According to DFT (PBEsol), Sr2MnMoO6 (Fm-3m, cubic) has a ρ of 6.12 g cm⁻³ and a N(EF) of 0.28 per eV per atom. In experiments on it, the density is 5.516 g/cm³ ((NH4)3FeF6 type, X-ray density).
According to r2SCAN meta-GGA, Li6CoCl8 Suzuki phase has a ρ of 2.39 g cm⁻³, a decomposition energy (negative if stable) of 1 meV/atom and a cohesion energy of 3.50 eV per atom.
According to r2SCAN meta-GGA, Mo2Be10C7 (P-3m1, trigonal) has a ρ of 4.31 g cm⁻³, a decomposition energy (negative if stable) of 2 meV/atom and a cohesion energy of 5.66 eV per atom.
At the DFT (PBE) level, vacancy-ordered double perovskite Cs2WCl6 shows a ρ of 3.69 g cm⁻³, a decomposition energy (negative if stable) of -32 meV/atom, a cohesion energy of 3.51 eV per atom and a N(EF) of 1.12 per eV per atom.
At the DFT (PBE) level, L12 Ni3Pt (Pm-3m, cubic) shows a ρ of 12.62 g cm⁻³, a decomposition energy (negative if stable) of -23 meV/atom, a cohesion energy of 5.02 eV per atom and a N(EF) of 1.71 per eV per atom.
At the r2SCAN+rVV10 level, CsRbTe (Pnma, orthorhombic) shows a ρ of 4.02 g cm⁻³, a decomposition energy (negative if stable) of -22 meV/atom and a cohesion energy of 2.62 eV per atom.
According to r2SCAN meta-GGA, ScTaO4 (P-1) (no spin) has a ρ of 7.36 g cm⁻³ and a cohesion energy of 7.36 eV per atom.
According to r2SCAN+U, Ni2O2(OH) (C2/m, monoclinic) has a ρ of 5.20 g cm⁻³ and a decomposition energy (negative if stable) of 1 meV/atom.
At the r2SCAN meta-GGA level, Ti7Fe9Al2 (P-31m, trigonal) shows a ρ of 6.66 g cm⁻³, a decomposition energy (negative if stable) of 34 meV/atom, a cohesion energy of 4.80 eV per atom and a N(EF) of 0.49 per eV per atom.
According to BEEF-vdW, ThNiP (I41md, tetragonal) has a ρ of 9.60 g cm⁻³ and a N(EF) of 0.61 per eV per atom.
At the r2SCAN meta-GGA level, ThGeSe (I4/mmm, tetragonal) shows a ρ of 8.76 g cm⁻³, a decomposition energy (negative if stable) of -104 meV/atom and a N(EF) of 0.168 per eV per atom. In experiments on ThGeSe (phase not stated), the density is 8.91 g/cm³ (tetragonal, calculated from lattice parameters).
According to r2SCAN meta-GGA, natisite-type Li2TiGeO5 has a ρ of 3.69 g cm⁻³ and a cohesion energy of 5.41 eV per atom.
At the r2SCAN meta-GGA level, EuPaO4 (I41/amd) shows a ρ of 9.36 g cm⁻³ and a cohesion energy of 7.06 eV per atom.
According to r2SCAN meta-GGA, Li6NI2Br (I4/m) has a ρ of 3.27 g cm⁻³, a decomposition energy (negative if stable) of 10 meV/atom and a cohesion energy of 2.90 eV per atom.
At the r2SCAN+rVV10 level, CdTe (P-3m1) shows a ρ of 5.93 g cm⁻³ and a cohesion energy of 2.34 eV per atom. Experimentally, CdTe (F-43m) has a density of 5.86 g/cm³ (300 K) and a cohesive energy of 2.06 eV per atom (heats of formation).
At the r2SCAN meta-GGA level, Ti2CN (P4/mmm, tetragonal) shows a ρ of 5.17 g cm⁻³, a decomposition energy (negative if stable) of 6 meV/atom, a cohesion energy of 6.94 eV per atom and a N(EF) of 0.31 per eV per atom.
At the r2SCAN meta-GGA level, La2Rh7 (R-3m, rhombohedral) shows a ρ of 10.34 g cm⁻³, a decomposition energy (negative if stable) of 10 meV/atom, a cohesion energy of 5.59 eV per atom and a N(EF) of 0.92 per eV per atom.
According to r2SCAN+rVV10, TlIrS2 (R-3m, rhombohedral) has a ρ of 9.48 g cm⁻³, a decomposition energy (negative if stable) of 38 meV/atom and a cohesion energy of 4.44 eV per atom.
At the r2SCAN meta-GGA level, Sr2Cu9Ga8 (R-3m) shows a ρ of 7.36 g cm⁻³, a cohesion energy of 3.42 eV per atom and a N(EF) of 0.325 per eV per atom.
At the r2SCAN meta-GGA level, EuHg2 (P6/mmm, hexagonal) shows a ρ of 11.53 g cm⁻³, a decomposition energy (negative if stable) of -29 meV/atom, a cohesion energy of 1.59 eV per atom and a N(EF) of 0.77 per eV per atom.
At the r2SCAN+U+rVV10 level, Mn5Ga2Cl12 (Pm, monoclinic) shows a ρ of 2.96 g cm⁻³.
At the r2SCAN+rVV10 level, Bi2CdSe4 (R-3m, rhombohedral) shows a ρ of 7.38 g cm⁻³, a decomposition energy (negative if stable) of 6 meV/atom and a cohesion energy of 2.98 eV per atom.
At the r2SCAN meta-GGA level, FeCo2Ga5 (P42/m) shows a ρ of 7.29 g cm⁻³, a cohesion energy of 3.66 eV per atom and a N(EF) of 0.234 per eV per atom.
According to r2SCAN meta-GGA, MnCuGa (P63/mmc) has a ρ of 7.57 g cm⁻³, a decomposition energy (negative if stable) of -2 meV/atom, a cohesion energy of 3.51 eV per atom and a N(EF) of 0.28 per eV per atom.